First-principles data

PBEsol ΔSCF on r2SCAN+rVV10 geometries gives a surface Si atom (bonded to 3 Si, and to Ta of the adsorbate; 0.3 Å below the adsorbate-free surface's top heavy atom) beside intact adsorbed TaF5 on clean (100) surface of silicon with p(2×2) ordering of buckled dimers (θ = 0.85 nm⁻²) (remark: its lab check passed, but had no case like this; partly dissociated, with a bond stretched by over 18%) a core-level Si 2p3/2 binding energy (from the vacuum level of the adsorbate-free surface, calibrated to one measured line) of 104.12 eV and a core-level Si 2p3/2 binding-energy shift (relative to the substrate's own line) of -0.22 eV.